Computed values

the reaction Sc(MeCp)3* → Sc(cyclo[C(CH2)CHCHCHCH])(MeCp)2* + H* on Al/Sc-terminated Al3Sc(111) precovered with 6.9 CH3 per nm², 2.03 nm² cell by RPBE//rev-vdW-DF2 (remark: the surface itself rearranges; the layer rearranges into a higher form than its reference, and a lower one may exist; it binds differently on the clean surface) → ΔΔE_TS (covered − clean, each vs. gas phase) 1.77 eV
molybdenum (100) (clean starting surface, added fluorine coverage 10.1 nm⁻²), recoil ejection of F from the surface, kick along the outward normal to the F atom, which has 2 F-Mo bonds to the surface and is outermost, 0.79 nm² cell at 0 K, one trajectory after a recoil of 5.968 eV by r2SCAN molecular dynamics → potential energy change at 7.12 fs 1.01 eV, potential energy change at 15.32 fs 2.54 eV, potential energy change at 23.57 fs 3.57 eV, potential energy change at 35.72 fs 4.38 eV, potential energy change at 50.2 fs 4.72 eV, potential energy change at 63.61 fs 4.84 eV
bixbyite indium sesquioxide (space group Ia3̄), Mg-Hf pair (MgIn–HfIn), in its lowest form at each charge by HSE06 (remark: the supercell may bias an open shell's anisotropy; not checked against measurements) → change in charged-state formation energy at E_F = VBM, q = +1, hydrostatic ΔV/V = -1.5% -77 meV, change in charged-state formation energy at E_F = VBM, q = +1, hydrostatic ΔV/V = +1.5% 68 meV, E_f(ε) − E_f(0) for charge state q = +1 with E_F at the VBM, biaxial strain ε = -2% in the (001) plane, most favorable orientation -184 meV, E_f(ε) − E_f(0) for charge state q = +1 with E_F at the VBM, biaxial strain ε = +2% in the (001) plane, most favorable orientation 59 meV, ΔE_form (-1% strain, uniaxial stress ∥ [110], q = +1, E_F at VBM, most stable orientation) -38 meV, ΔE_form (+1% strain, uniaxial stress ∥ [110], q = +1, E_F at VBM, most stable orientation) 3 meV
the second intermediate in the aqueous cleavage of the B-N bond of B(NH2)(OH)-NHB(NH2)2 (a cluster model of boron nitride) by HF, 3 further explicit waters, etchant at 1 mol/L, associative path; at this point: adduct by ωB97M-V/SMD//B3LYP-D4 → WBI of the B–N bond to the leaving group 0.65, net atomic charge of the boron centre from intrinsic atomic orbitals 0.94 e, leaving N atom charge (IAO) -0.76 e, Wiberg bond order (WBO) of the new boron–fluorine bond 0.73
the reaction Si(CH3)3(OCH(CH2N(CH3)2)(CH3))* → dmap* + Si(CH3)3* on Ni(111), dmap: 1-dimethylamino-2-propoxide by rev-vdW-DF2 → length of the breaking O-Si bond in the transition state 2.02 angstrom, absolute value of the transition-state imaginary frequency, frozen slab 72 cm⁻¹, net Bader charge of the adsorbate at the transition state -0.17 e, zero-point energy correction to the forward activation energy -0.04 eV
unsupported (101̄0)-oriented slab of 8 cation layers from the P-3m1 hexagonal polymorph of La₂O₃, indexed on a 3.9 × 3.9 × 6.1 Å cell, bare by r2SCAN+rVV10 (remark: not checked against measurements) → mean d(M–O_2c) on the lower-E_vac face 2.22 angstrom, average Bader charge Q_B of oxygen with 2 neighbouring cations at the face where the vacuum level is lower -1.35 e, mean d(M–O_4c) on the lower-E_vac face 2.47 angstrom, average Bader charge Q_B of oxygen with 4 neighbouring cations at the face where the vacuum level is lower -1.39 e
cathodic half-reaction [TeOF₅(OH)]²⁻ + 2 H⁺ + 2 e⁻ → [TeF₅(OH)]²⁻ + H₂O in aqueous medium by PBE0-D3(BJ)/SMD//B3LYP-D4 with no outer waters (remark: the same calculation in ωB97M-V/SMD missed its lab check; the method's mean absolute error on like measurements is 0.38 V) → standard electrode potential relative to the standard hydrogen electrode (SHE) 1.32 V
MoN (space group Pnma), interstitial F, most stable site, F next to 3 Mo and 4 N, host N displaced off the lattice sites, F taken from F2 gas by RPBE on rescaled r2SCAN geometries (remark: not checked against measurements; the defect's cell may have distorted, which slightly raises its energy) → solution energy E_sol excluding zero-point energy 2.06 eV, E_sol incl. r2SCAN ZPE 2.12 eV
reaction of H₃O⁺(aq) with the SiGe model cluster Ge(SiH₃)₃-OH that hydrolyzes the Ge–O bond, 3 further explicit waters, etchant at 1 mol/L, associative path by LC-ωPBE-D3(BJ)/SMD//B3LYP-D4 (remark: this method missed its lab check) → largest free energy barrier at 25 °C measured from the reactants or any preceding minimum 36.1 kJ mol⁻¹, log10 of the per-bond transition state theory rate in s⁻¹ at 25 °C in 1 M etchant 6.5
adlayer of OH on Al/Cu-terminated η2-CuAl(001) (axes b < c < a), 1.23 nm² cell by rev-vdW-DF2 → work function at an adsorbate density of 0.8 nm⁻² 3.94 eV, layer-averaged Bader charge of the adsorbates at a surface density of 0.8 nm⁻² -0.93 e
aqueous cleavage of the Si-O bond of Si(OH)2-O in the ring Si(OH)2O(SiH2O)2 (a cluster model of strained SiO2) by F⁻ with NH4⁺, 3 further explicit waters, etchant at 1 mol/L, its parts already together, associative path by r2SCAN-D4/SMD//B3LYP-D4 (remark: this method missed its lab check) → G(reactant complex) − G(separated reactants) at 25 °C 6.5 kJ mol⁻¹, Gibbs free energy of the first transition state (Si-F bond formation) relative to the separated reactants at 25 °C 32.5 kJ mol⁻¹, ΔG of the adduct intermediate with respect to the separate reactants at 25 °C 17.2 kJ mol⁻¹, ΔG of TS2 vs. separated reactants (Si–O cleavage, 25 °C) 41.3 kJ mol⁻¹, Gibbs free energy of the product complex relative to the separated reactants at 25 °C -0.4 kJ mol⁻¹
bare Cu(100), surface Cu atom (bonded to 8 Cu, and to 2 C of the adsorbate; level with the adsorbate-free surface's top heavy atom; one of 2 alike) beside intact adsorbed aniline, coverage 0.99 per nm² by PBEsol ΔSCF on r2SCAN+rVV10 geometries (remark: its lab check passed, but had no case like this) → BE(Cu 2p3/2) relative to the Fermi edge with single-line experimental calibration 932.77 eV, Cu 2p3/2 core-level shift with respect to the substrate line -0.04 eV
β-Si3N4(0001) with 6.0 Si-H and 6.0 NH per nm², surface Si atom (bonded to H and 2 N, and to O of the adsorbate; 0.1 Å below the adsorbate-free surface's top heavy atom) beside reacted O3 (split into OH (with H from the slab, on Si), O (on Si) and O (on N)), coverage 0.67 per nm² by r2SCAN on r2SCAN+rVV10 geometries (remark: other products may be lower) → ground-state partial charge on Si from Bader analysis 3.00 e, final-state Bader charge of Si, including the core-hole charge 2.82 e
clean GaN(101̄0) surface, ordered monolayer of the amine C8H19N (R-NH2 → RNH2*, R = octyl), 3.04 molecules per nm², 1 per cell by BEEF-vdW on rev-vdW-DF2 geometries (remark: this kind of calculation missed its lab check; such changes were mostly too negative; protons moved, so the layer isn't quite the equation's product) → work function shift ΔΦ on coating (vacuum-level step, excluding band bending) -0.65 eV
aqueous-phase oxidation of the germanium–silicon bond in GeH₃-SiH₃ (a model cluster for SiGe) using H₂O₂ as the oxidant along with HF, 3 further explicit waters, etchant at 1 mol/L, its parts already together, multistep oxidation by r2SCAN-D4/SMD//B3LYP-D4 (remark: this method missed its lab check; ωB97M-V's barriers for Ge and SiGe are far above those from measured etch rates) → largest free energy barrier at 25 °C measured from the reactants or any preceding minimum 94.8 kJ mol⁻¹, base-10 logarithm of the per-bond Eyring rate in s⁻¹ at 25 °C and a pre-associated etchant concentration of 1 mol L⁻¹ -3.8
Si_Ti substitution in the TiN(001)/amorphous HfO₂/TiN(001) sandwich, in the electrode's outer plane at interface 1, at a site bonded to 5 N + 1 O, 8.6×10¹³ per cm² by LAK (remark: one site in one model; only its sign was checked against measurements) → Δφ_bn (positive if EWF rises) -0.09 eV
vanadium disilicide (space group P6₂22), one O atom captured by the V monovacancy, O next to 3 Si by r2SCAN → QTAIM atomic charge q(O) -1.73 e, volume of the O atom's Bader basin 10.8 Å^3
monoclinic gallia, Fe-F pair (FeGa–FO), charge 0, spin 2, on the O site with 3 Ga at a mean 1.91 Å and the Ga site with 6 O at a mean 2.00 Å, about C1 symmetry, nucleus: F with 2 Ga at 1.90 to 2.13 Å and 1 Fe at 2.26 Å, part of the defect, 2.26 Å from the atom with the most spin by HSE06 (remark: in a test radical the isotropic part was over 25% off the all-electron value) → ¹⁹F hyperfine A-tensor eigenvalue with the smallest absolute value 46.6 MHz, intermediate-magnitude principal value of the ¹⁹F hyperfine tensor 50.9 MHz, ¹⁹F hyperfine A-tensor eigenvalue with the largest absolute value 86.7 MHz, A_FC^core(¹⁹F) -5.13 MHz
N_O substitutional defect near the Al₂SiO₅/GaN(0001) interface, 0.8 Å into the amorphous Al2SiO5 from interface 1, the Ga face, (0001), of GaN against Al2SiO5, at a site bonded to 2 Al + 1 Ga by HSE06 (remark: one site in one model) → total spin magnetic moment (q = -1) 0.00 μB, length of the shortest bond formed by the N atom, with Al, charge state -1 1.778 angstrom, IAO partial charge on N (charge state -1) -1.09 e
a-In–Ga–Zn–O with cation ratio In:Ga:Zn = 3:1:1, O atom (bonded to 2 In and 1 Zn at 1.97 to 2.20 Å), defect-free, quenched sample 5 by HSE06 on r2SCAN geometries (remark: such values missed their lab check; a learned potential made the glass) → ¹⁷O quadrupole coupling constant (C_Q) -4.28 MHz
N(CH₃)₃ adsorbed on the Al/Ru termination of RuAl(110) by optB88-vdW//rev-vdW-DF2 (remark: the same calculation in rev-vdW-DF2 missed its lab check on binding energies) → harmonic free energy of adsorption at 10 Pa and 200 °C 0.14 eV, harmonic free energy of adsorption at 10 Pa and 300 °C 0.39 eV, harmonic free energy of adsorption at 10 Pa and 400 °C 0.64 eV
bare (101)-oriented anatase TiO₂ substrate, ordered monolayer of the phosphonic acid C7H9O3P (R-PO(OH)2 → RPO3H* + H*, R = benzyl, H* on a surface anion), 3.45 molecules per nm², 2 per cell by optB88-vdW on rev-vdW-DF2 geometries (remark: not checked against measurements) → energy of reaction per attached molecule starting from the unfunctionalised substrate and the gas (negative if downhill) -2.76 eV
Mo(PF₃)₂ adsorbed on the Si-terminated Mo₅Si₃(110) surface by rev-vdW-DF2 → total net Bader charge summed over the adsorbate atoms -0.15 e, adsorption-induced work function shift Δφ for a surface area of 1.01 nm² per adsorbate 0.51 eV, ω_max of the adsorbate (harmonic) 836 cm⁻¹
gaseous CrCpF, name: (cyclopentadienyl)fluorochromium by ωB97M-V//ωB97X-D3(BJ) → E(cation//cation) − E(cation//neutral) -0.31 eV, anion relaxation energy (E_relaxed − E_neutral geometry) -0.34 eV